orthorhombic CuZn2Al [Pmmn]; MACE-MPA-0 (machine-learned potential) (remark: without LO-TO splitting); highest zone-center phonon frequency: 253 cm-1
tetragonal HfPd5Cu2(100) [I4/mmm], 6.0 Å slab; PBEsol; density of states within about 0.2 eV of the Fermi level: 0.494 states/eV per atom
HfAg3S4 [P-43m], Sc substituting for Hf, 1 in 4; AM05 (remark: doubtful: it includes the strain energy of another functional's geometry); substitution energy: 1.18 eV
hexagonal Y3MnAlS7 [P6_3]; PBEsol+U (remark: not the ground state); largest spin moment on one atom: 4.503 μB
monoclinic V10Mn(001) [C2/m], 4.9 Å slab; PBEsol; net magnetic moment: 0.33 μB/atom
Ta2Rh2In, slab model of the (001) surface, with a thickness of about 8 Å, orientation given in the ordered crystal's own axes; HSE06; density of states within about 0.2 eV of the Fermi level: 0.847 states/eV per atom
orthorhombic Ta5AlSi2 [Fmmm], Sn_Al defect, substitution level 1/4; r2SCAN+SOC; substitution energy: 0.92 eV
scheelite-type strontium chromate(001), 12.3 Å slab; PBEsol; surface energy: 0.40 J/m2
orthorhombic Ti3Zn2Ga(100) [Cmmm], 7.9 Å slab; HSE06; calculated band gap: 0.00 eV
tetragonal Ca4GeTeSe4 [I4/m]; r2SCAN; volume: 26.7 Å³/atom
rhombohedral BaSrZnAl(11-20) [R3m], 8.9 Å slab; HSE12 (remark: doubtful: it includes the strain energy of another functional's geometry); surface energy: 0.57 J/m2
rhombohedral ZnMn3O7 [R-3], Ag_Zn defect, substitution level 1/4; PBEsol (remark: not the ground state); substitution energy: 3.36 eV
orthorhombic SrMg2O3 [Immm]; HSE06; volume: 12.2 Å³/atom
hexagonal Ti6SnSb2(10-10) [P-62m], 6.2 Å slab; HSE06; work function: 4.05 eV
tetragonal Fr5HF4 [I4/m], neutral V_F defect, 30-atom supercell; HSE06; calculated widest gap near the Fermi level: 2.489 eV; calculated gap between filled and empty levels: 0.667 eV; net spin moment of the cell: 1 μB; largest spin moment on one atom: 0.022 μB
FeNiAs [P-62m], Co substituting for Ni, 1 in 9; PBEsol (remark: not the ground state); substitution energy: 0.00 eV
tetragonal La4PdAg3 [P4/mmm], Li_Ag defect (14-fold site), substitution level 1/12; SG4 (remark: doubtful: it includes the strain energy of another functional's geometry); substitution energy: 0.55 eV
rhombohedral HfSn2S3Se3 [R3], freestanding sheet, 1-layer; PET-MAD-S 1.6+D3(BJ) (machine-learned potential); cleavage energy: 0.31 J/m2
tetragonal NbRuRhAl(110) [P4mm], 4.2 Å slab; r2SCAN; mean distance to the nearest neighbour: 2.548 Å; distance between the film's outermost nuclei: 2.267 Å; shortest distance between two atoms: 2.530 Å
orthorhombic RbCa2Cl5 [Immm], neutral V_Cl defect (3-fold site), 32-atom supercell; r2SCAN+D4; net spin moment of the cell: 1 μB; largest spin moment on one atom: 0.060 μB
orthorhombic GeSi4C [Imm2], neutral V_C defect, 30-atom supercell, elemental reference states; r2SCAN; formation energy: 1.49 eV
Sc12FeAl3 [P4/mmm], Mn substituting for Sc (site 2 of 5), 1 in 24; PBEsol (remark: doubtful); net spin moment of the cell: 3.944 μB
rhombohedral Lu6RuO12 [R-3], neutral F_i defect, 38-atom supercell; HSE12s; net spin moment of the cell: 5 μB; largest spin moment on one atom: 2.023 μB
CaTlBr3 [P21/m]; r2SCAN+rVV10; mean electron effective mass: 0.61 m_e